AlNbO4 (P2/c) was studied in r²SCAN, where its E above hull equals 15 meV/atom, its cohesive energy equals 6.64 eV atom⁻¹ and its ρ equals 5.07 g/cm3.

SrCr$_2$As$_2$ (I4/mmm) was studied in r²SCAN, where its mean Sr on-site force constant equals 52 N/m, its mean Cr on-site force constant equals 123 N/m and its mean As on-site force constant equals 126 N/m.

TaNb2Mo3 (P4/mmm) was studied in PBEsol + SOC, where its T$_c$ (μ* = 0.10) equals 0.00 K and its T$_c$ (μ* = 0.16) equals 0.00 K.

Within r²SCAN, Sr$_2$Pd$_3$O$_8$ (C2/m) (evaluated at temperature T = 300 K) is found to have a phonon thermal conductivity along the a axis of 9.3 W m⁻¹ K⁻¹, a κ$_L$ along b of 14 W m⁻¹ K⁻¹ and a lattice thermal conductivity along [001] of 14 W m⁻¹ K⁻¹.